Relaxed structures from a DFT study of the gas-phase ligand exchange Cu(hfac)(vtms) + BH3 → CuH(vtms) + BH2OC(CF3)(CHC(CF3)(O)); hfac: hexafluoroacetylacetonate, vtms: vinyltrimethylsilane, SiC5H12

They can include metastable forms and fragments. Learned potentials proposed many of the starting structures.

An intermediate (1 B, 10 C, 1 Cu, 6 F, 16 H, 2 O and 1 Si atoms, singlet), relaxed in ωB97X-D3(BJ):
37
pbc="F F F"
Cu 0.623 1.31 0.539
C 0.217 2.04 2.456
H 1.103 2.601 2.778
H -0.693 2.632 2.308
C 0.188 0.667 2.446
H 1.103 0.142 2.756
Si -1.388 -0.342 2.205
C -1.112 -1.644 0.893
H -0.212 -2.24 1.109
H -1.003 -1.198 -0.108
H -1.972 -2.331 0.859
C -1.772 -1.166 3.84
H -0.953 -1.833 4.15
H -1.925 -0.421 4.636
H -2.689 -1.773 3.762
C -2.766 0.815 1.702
H -3.691 0.24 1.533
H -2.979 1.563 2.482
H -2.53 1.347 0.767
O 0.974 1.737 -2.606
C 1.181 0.578 -3.103
C 1.389 -0.66 -2.53
H 1.473 -1.491 -3.229
C 1.72 -0.97 -1.174
O 1.803 -0.245 -0.184
C 2.121 -2.461 -0.957
F 3.251 -2.746 -1.631
F 2.327 -2.729 0.334
F 1.155 -3.285 -1.407
C 1.23 0.672 -4.646
F 1.427 -0.516 -5.241
F 0.077 1.175 -5.112
F 2.226 1.488 -5.021
B 0.17 2.163 -1.389
H -0.564 3.057 -1.713
H -0.496 1.192 -0.968
H 0.984 2.632 -0.536

The reactants' complex (1 B, 10 C, 1 Cu, 6 F, 16 H, 2 O and 1 Si atoms, singlet), relaxed in ωB97X-D3(BJ):
37
pbc="F F F"
Cu -0.815 0.281 0.82
C -2.794 0.584 0.315
H -3.309 0.889 1.233
H -3.102 -0.379 -0.109
C -1.988 1.446 -0.393
H -1.86 2.457 0.02
Si -1.35 1.129 -2.142
C -2.186 2.386 -3.249
H -1.935 3.415 -2.944
H -3.282 2.281 -3.219
H -1.86 2.258 -4.294
C -1.813 -0.606 -2.651
H -1.442 -0.804 -3.669
H -1.364 -1.357 -1.983
H -2.905 -0.753 -2.661
C 0.501 1.37 -2.185
H 0.799 2.309 -1.694
H 1.022 0.542 -1.682
H 0.852 1.405 -3.229
O 1.108 1.068 1.099
C 1.925 0.201 1.38
C 1.62 -1.167 1.8
H 2.506 -1.732 2.102
C 0.492 -1.324 2.723
O -0.583 -0.749 2.649
C 0.693 -2.322 3.895
F 1.56 -1.783 4.776
F -0.45 -2.577 4.527
F 1.211 -3.479 3.458
C 3.424 0.592 1.269
F 3.602 1.589 0.405
F 3.842 0.997 2.485
F 4.187 -0.443 0.893
B 1.036 -1.848 0.293
H -0.015 -1.229 0.041
H 1.865 -1.627 -0.562
H 0.805 -3.019 0.484
